formula; space group; system; functional; remark; result
V2Fe intermetallic; Cmcm; on the lattice of Ti2Fe; GGA-PBEsol; -; "density of states within about 0.2 eV of the Fermi level 1.155 states/eV per atom; spin polarisation near the Fermi level 40.86 %; largest spin moment on one atom 1.217 μB"
SrNi2Ga3 intermetallic; P6/mmm; -; r²SCAN; -; phonon-limited resistivity at 300 K 33.5 μΩ cm
MgIn2SeS3; P1; -; GGA-PBEsol; without LO-TO splitting; top optical phonon 342 cm-1
Ru3Ni2 intermetallic; Cmmm; -; r²SCAN; -; elastic Debye temperature 482.4 K
NiZrO3; R-3; +1% biaxial strain in the (10-10) plane; GGA-PBEsol; -; lowest optical phonon at the zone centre (negative if imaginary) 161.5 cm⁻¹
zinc carbide (Zn2C); P-3m1; -; GGA-PBEsol; -; lowest optical phonon at the zone centre (negative if imaginary) 159.6 cm⁻¹
barium copper vanadium sulfide (BaCu2VS4); I222; -; GGA-PBEsol; -; energy of formation -0.90 eV/atom
MoRu3 intermetallic; P63/mmc; -; HSE; -; volume 13.7 Å³/atom